Computed values

Calculations on diffusion of the O interstitial or interstitialcy along the Σ7 (21-30) twin boundary in WC-type TaN with RPBE (remark: not checked against measurements) yield a migration barrier E_m, [0001] direction of 1.38 eV, a migration barrier E_m, [4-510] direction of 4.22 eV, a lowest-direction migration energy relative to bulk of -2.38 eV and a migration barrier in the easiest direction minus the bulk's, plus the segregation energy of -6.02 eV. Calculations on diffusion of the pair of substitutional Si and a vacancy on Cu sites in bulk θ-CuAl2 with RPBE (remark: not checked against measurements; a path might leave an antisite behind) yield a migration energy of 0.89 eV. Calculations on In migration by the vacancy mechanism in rock-salt ZrN (Fm-3m) (path: the lowest for long-range travel, on Zr's site, paired with a vacancy of Zr) with RPBE (remark: not checked against measurements) yield a migration barrier of 4.04 eV. With PBEsol on r2SCAN geometries, we obtain for diffusion of interstitial Cd in tungsten carbide (WC) (P-6m2) (remark: not checked against measurements) an activation energy for migration within the (001) plane of 1.60 eV, an E_m (3D), upper bound of 4.54 eV, a formation energy of the highest transition state for Cd migration, referenced to bulk Cd of 15.72 eV, an energy of the true interstitial relative to the lowest-energy configuration, in which it occupies a host site of 0.79 eV and a migration barrier for purely interstitial diffusion, without occupying a host lattice site of 4.07 eV. Calculations on Zr diffusion via vacancies in titanium disilicide (TiSi2) (Cmcm) (replacing titanium, paired with a titanium vacancy, with a < c < b) with PBEsol on r2SCAN geometries (remark: not checked against measurements; an upper bound; activation energies built on it missed their lab check) yield an activation energy for migration in the [001] direction of 5.72 eV, an upper limit of the migration energy within the (010) plane of 6.36 eV, an E_m (3D), upper bound of 7.41 eV and a highest transition-state energy among the impurity hops, referenced to the ground-state impurity–vacancy complex of 4.18 eV. With PBEsol on r2SCAN geometries, we obtain for Pt diffusion via vacancies in ditungsten carbide (W2C) (P-31m) (replacing tungsten, with a tungsten-site vacancy as its partner) (remark: not checked against measurements; activation energies built on it missed their lab check) a migration barrier in all three dimensions of 2.96 eV. With RPBE on r2SCAN geometries, we obtain for Be diffusion via vacancies in nickel monosilicide (NiSi) (Pnma) (Si-substitutional, in a pair with V_Si, axes chosen so that c > a > b) (remark: not checked against measurements; activation energies built on it missed their lab check) an activation energy for migration in the [010] direction of 0.82 eV, an E_m (3D), upper bound of 1.37 eV and a highest transition-state energy among the impurity hops, referenced to the ground-state impurity–vacancy complex of 0.82 eV.